First-principles data

Calculations on Y3Ag2Al (P4/mmm) with MN12-L yield an average DOS within approximately ±0.2 eV of the Fermi level of 0.640 states/eV per atom. With HSE06, we obtain for Sc2IrCu (Fm-3m) (+2.4% biaxial strain in the (110) plane, other dimensions held) a calculated band gap of 0.00 eV.